SevenNet-l3i5 (machine-learned potential) gives the Ir-Al compound Ir₃Al (I4/mcm, no. 140) a mean atomic volume of 14.2 Å3/atom.
PBEsol+D3(BJ) predicts that C₄H₅NO₄S (P-1, no. 2) (+1% (100) biaxial strain) has a computed band gap of 3.57 eV.
HSE gives the Cr-Ir compound Cr₂Ir (Fd-3m, no. 227) (+0.5% (001) biaxial strain) an average DOS within approximately ±0.2 eV of the Fermi level of 0.475 states/eV per atom, a strain energy of 0.938 meV per atom and a half-trace of the in-plane stress tensor (compression negative) of 2.518 GPa.
GGA-PBEsol gives MgLa₂CrO₆ (magnesium lanthanum chromium oxide) (R-3, no. 148) (-0.8% (0001) biaxial strain) a net spin moment of 0.20 μ_B/atom.
MACE-MPA-0 (machine-learned potential) gives the V-In compound V₃In (P6₃/mmc, no. 194) a lowest optical phonon frequency at Γ (imaginary shown as negative) of -41.77 cm⁻¹.
MACE-MPA-0 (machine-learned potential) gives CaGa₄O₇ (calcium gallium oxide) (C2/c, no. 15) (uniaxial [100] strain of +2.4%, laterally clamped) a strain energy of 3.175 meV per atom and a uniaxial stress σ (positive in tension) of 3.001 GPa.
OFR2 gives YPdSi (yttrium palladium silicide) (P6₃/mmc, no. 194) a computed band gap of 0.00 eV.
GGA-PBEsol predicts that MoTaCN (P3m1, no. 156) (ordering with P3m1 symmetry, 12% of pairs unlike) has a mean atomic volume of 10.5 Å3/atom.
LDA gives BaSrF2 (R-3m) a G_VRH of 19.07 GPa, a VRH-averaged elastic modulus E of 51.26 GPa, a stiffness matrix element C11 of 85.89 GPa, a stiffness matrix element C12 of 43.22 GPa, a stiffness matrix element C13 of 37.28 GPa and a stiffness matrix element C33 of 86.76 GPa.
OFR2 predicts that the Ni-Cu-In-Bi compound Ni₃CuInBi (P-6m2, no. 187) (remark: doubtful: it includes the strain energy of another functional's geometry) has a heat of formation of 0.17 eV per atom.
r²SCAN predicts that the Er-Au-Zn compound ErAuZn₄ (F-43m, no. 216) has a heat of formation of -0.33 eV per atom.
HSE predicts that silver gallium sulfide (P3m1, no. 156) (under uniaxial strain of -1.5% in the [11-20] direction) has a computed minimum direct band gap of 1.650 eV, a hole effective mass (harmonic mean over directions) of 0.698 m₀, a strain energy of -3.381 meV per atom and a uniaxial stress σ (positive in tension) of 1.800 GPa. Experiment gives unstrained AgGaS2 (chalcopyrite, I-42d) a band gap of 2.7 eV (298 K).
DSH gives NaTiSe₄ (sodium titanium selenide) (P2₁/c, no. 14) (ε_biax = +3% in the (010) plane, all other strains zero) a computed band gap of 2.20 eV.
PET-OMat-S (machine-learned potential) gives HfTa2WC3 (R3m) a heat of formation of -0.57 eV per atom.
GGA-PBEsol gives AgZnGaS₃ (silver zinc gallium sulfide) (Cm, no. 8) (-2% (001) biaxial strain) an effective mass of electrons of 0.15 m₀.
PBEsol+DMFT predicts that the Fe-Pt-Pd compound Fe₄PtPd (F-43m, no. 216) (under uniaxial strain of -1% in the [001] direction) has a long-time d-shell moment in the paramagnet (maximum over sites) of 1.989 μ_B and a largest unscreened (instantaneous) d-shell local moment of 2.449 μ_B.